{"formula": "hydroxylated rutile SnO2(110), with 4.7 terminal OH and 4.7 bridging OH per nm²", "case": "surface Sn atom (bonded to 6 O; 2.0 Å below the surface's top heavy atom; one of 12 alike)", "xc": "r2SCAN on r2SCAN+rVV10 geometries", "ground-state q_Bader(Sn) [e]": 2.56, "Sn Bader charge (core-hole state, incl. hole charge) [e]": 2.88, "difference between the highest and lowest initial-state Sn 3d5/2 shifts of like atoms [eV]": 0.28}
{"formula": "InGaZnO4", "sg": "P2/m", "case": "Sn on Ga's site next to interstitial F, Ga and Zn ordered in rows, charge 0, atom: Sn with 5 O at 2.01 to 2.14 Å and 1 F at 2.03 Å, part of the defect", "xc": "r2SCAN", "Sn Bader charge q (ground state) [e]": 2.52}
{"formula": "silanol-terminated SiO₂ (α-cristobalite, (101) face) with 4.9 single ≡Si–OH sites per nm²", "case": "Sn atom (bonded to 4 F, and to 2 O of the surface) of intact adsorbed SnF4, adsorbed at an areal density of 0.61/nm²", "xc": "r2SCAN on r2SCAN+rVV10 geometries", "ground-state q_Bader(Sn) [e]": 2.73, "Sn Bader charge (core-hole state, incl. hole charge) [e]": 3.11, "change in adsorbate Bader electron population from the ground state to the core-hole state (overestimates electron transfer)": 0.24}
{"formula": "α-SnO", "sg": "P4/nmm", "case": "vacancy of O, charge 0", "xc": "r2SCAN", "remark": "the vacancy's electrons may be shared out unevenly", "mean Bader charge on 4 Sn atoms at 2.2 Å from the defect centre [e]": 0.99, "mean Bader charge on 4 O atoms at 2.7 Å from the defect centre [e]": -1.32, "mean Bader charge on 4 O atoms at 3.8 Å from the defect centre [e]": -1.31, "mean Bader charge on 4 Sn atoms at 4.3 Å from the defect centre [e]": 1.32}
{"formula": "lone tin adatom on suspended monolayer graphene with a subnanometre pore of one missing C6 ring, its 6 rim atoms replaced by nitrogen", "case": "at the relaxed adatom position", "xc": "r2SCAN+rVV10", "Bader effective charge of Sn, positive for electron loss [e]": 1.16, "Hirshfeld magnetic moment of Sn [Bohr magnetons]": 0.00, "total magnetic moment [Bohr magnetons]": 0, "minimum Sn–N separation [Å]": 2.30}